First-principles data

With r2SCANh, we obtain for Sb3AsSe3 in R3m a calculated max. energy gap near EF of 2.169 eV and a calculated HOMO-LUMO gap of 2.169 eV.
Calculations on the point defect Cl_{Se} (next to 2 Hg and 2 Zn) in MgZn2HgSe4 in No. 25 (1 in 16) with PBE+D3(BJ) (remark: doubtful: it includes the strain energy of another functional's geometry) yield an energy of substitution of 0.25 eV.